| compound | symmetry | method | result |
|---|---|---|---|
| Ho₄Zr₃O₁₂ | P1̄, no. 2 | Boltzmann equation in the hybrid HSE06 | κC/(κP + κC) at 300 K (phonon BTE, HSE06) 8.48 %; HSE06 anisotropy ratio (max/min) of the lattice thermal conductivity at 300 K 1.37; HSE06 lattice thermal conductivity along the least conductive direction at 300 K 4.85 W m⁻¹ K⁻¹; mean relative phonon linewidth at 300 K (HSE06) 2.2 %; orientationally averaged κph at T = 300 K from the BTE with HSE06 force constants 5.76 W m⁻¹ K⁻¹ |
| TbAgPd₆O₈ | Pm3̄, no. 200 | Boltzmann equation in the hybrid HSE06 | κC/(κP + κC) at 300 K (phonon BTE, HSE06) 3.07 %; ratio of κL along the most conductive direction to that along the least conductive at 300 K (Boltzmann transport, HSE06) 1.00; lattice thermal conductivity along the least conductive direction at 300 K (BTE, HSE06) 13.31 W m⁻¹ K⁻¹; mean frequency-normalised phonon linewidth at 300 K from HSE06 Boltzmann transport 0.90 %; average lattice thermal conductivity at 300 K (HSE06) 13.3 W m⁻¹ K⁻¹ |
| Sr2Sc2Ge2O | I4/mmm | Boltzmann equation in the hybrid HSE06 | κC/(κP + κC) at 300 K (phonon BTE, HSE06) 2.09 %; mean relative phonon linewidth at 300 K (HSE06) 1.2 % |
| BaZnGeSe₄ | Ama2, no. 40 | Boltzmann equation in the hybrid HSE06 | κC/(κP + κC) at 300 K (phonon BTE, HSE06) 6.11 %; ratio of κL along the most conductive direction to that along the least conductive at 300 K (Boltzmann transport, HSE06) 2.42; lattice thermal conductivity along the least conductive direction at 300 K (BTE, HSE06) 1.04 W m⁻¹ K⁻¹; mean frequency-normalised phonon linewidth at 300 K from HSE06 Boltzmann transport 1.98 %; orientationally averaged κph at T = 300 K from the BTE with HSE06 force constants 1.55 W m⁻¹ K⁻¹; directionally averaged HSE06 κL at 300 K with 20 nm grains 0.778 W m⁻¹ K⁻¹ |
| Ca₂La₂In₂N | I4₁/amd, no. 141 | Boltzmann equation in the hybrid HSE06 | κC/(κP + κC) at 300 K (phonon BTE, HSE06) 9.08 %; mean frequency-normalised phonon linewidth at 300 K from HSE06 Boltzmann transport 2.02 % |
| Ca2Zr3O8 | C2/m | Boltzmann equation in the hybrid HSE06 | κC/(κP + κC) at 300 K (phonon BTE, HSE06) 6.25 %; ratio of κL along the most conductive direction to that along the least conductive at 300 K (Boltzmann transport, HSE06) 1.67; HSE06 lattice thermal conductivity along the least conductive direction at 300 K 4.45 W m⁻¹ K⁻¹; mean frequency-normalised phonon linewidth at 300 K from HSE06 Boltzmann transport 2.08 %; orientationally averaged κph at T = 300 K from the BTE with HSE06 force constants 6.22 W m⁻¹ K⁻¹ |
| In₂AlP₃ | I4̄m2, no. 119 | Boltzmann equation in the hybrid HSE06 | κC/(κP + κC) at 300 K (phonon BTE, HSE06) 0.25 %; ratio of κL along the most conductive direction to that along the least conductive at 300 K (Boltzmann transport, HSE06) 1.42; HSE06 lattice thermal conductivity along the least conductive direction at 300 K 28.6 W m⁻¹ K⁻¹; mean frequency-normalised phonon linewidth at 300 K from HSE06 Boltzmann transport 0.46 %; orientationally averaged κph at T = 300 K from the BTE with HSE06 force constants 36.52 W m⁻¹ K⁻¹ |
| CuCo₄InTe₈ | F4̄3m, no. 216 | Boltzmann equation in the hybrid HSE06 | κC/(κP + κC) at 300 K (phonon BTE, HSE06) 2.27 %; mean relative phonon linewidth at 300 K (HSE06) 0.8 % |
| CdIn₄As₄Se | R3m, no. 160 | Boltzmann equation in the hybrid HSE06 | κC/(κP + κC) at 300 K (phonon BTE, HSE06) 1.00 %; ratio of κL along the most conductive direction to that along the least conductive at 300 K (Boltzmann transport, HSE06) 1.34; lattice thermal conductivity along the least conductive direction at 300 K (BTE, HSE06) 8.73 W m⁻¹ K⁻¹; mean frequency-normalised phonon linewidth at 300 K from HSE06 Boltzmann transport 1.30 %; average lattice thermal conductivity at 300 K (HSE06) 10.7 W m⁻¹ K⁻¹ |
| HgBeTe₂ | I4̄2d, no. 122 | Boltzmann equation in the hybrid HSE06 | κC/(κP + κC) at 300 K (phonon BTE, HSE06) 3.00 %; ratio of κL along the most conductive direction to that along the least conductive at 300 K (Boltzmann transport, HSE06) 1.09; lattice thermal conductivity along the least conductive direction at 300 K (BTE, HSE06) 2.19 W m⁻¹ K⁻¹; mean frequency-normalised phonon linewidth at 300 K from HSE06 Boltzmann transport 1.90 %; average lattice thermal conductivity at 300 K (HSE06) 2.3 W m⁻¹ K⁻¹ |
| LuInO₃ | P6₃cm, no. 185 | Boltzmann equation in the hybrid HSE06 | κC/(κP + κC) at 300 K (phonon BTE, HSE06) 6.00 %; ratio of κL along the most conductive direction to that along the least conductive at 300 K (Boltzmann transport, HSE06) 1.15; HSE06 lattice thermal conductivity along the least conductive direction at 300 K 8.39 W m⁻¹ K⁻¹; mean frequency-normalised phonon linewidth at 300 K from HSE06 Boltzmann transport 2.20 %; orientationally averaged κph at T = 300 K from the BTE with HSE06 force constants 8.80 W m⁻¹ K⁻¹ |
| BeCdGe₂P₄ | I4̄, no. 82 | Boltzmann equation in the hybrid HSE06 | κC/(κP + κC) at 300 K (phonon BTE, HSE06) 0.25 %; HSE06 anisotropy ratio (max/min) of the lattice thermal conductivity at 300 K 1.17; HSE06 lattice thermal conductivity along the least conductive direction at 300 K 19.47 W m⁻¹ K⁻¹; mean relative phonon linewidth at 300 K (HSE06) 0.4 %; orientationally averaged κph at T = 300 K from the BTE with HSE06 force constants 21.72 W m⁻¹ K⁻¹ |